DFT results

Formula; Space group; Method; Rigidity modulus [GPa]; E [GPa]; Poisson's ratio ν; Crystal density [g/cm^3]; Bulk modulus of elasticity [GPa]; Universal anisotropy index (5G_V/G_R + K_V/K_R − 6)
BaMg2Cu2; C2/m; r2SCAN meta-GGA; 18.5; 47.1; 0.27; 4.21; 33.3; 0.41
Y2ScRh; Imm2; r2SCAN meta-GGA; 34.4; 87.0; 0.27; 5.53; 61.0; 0.24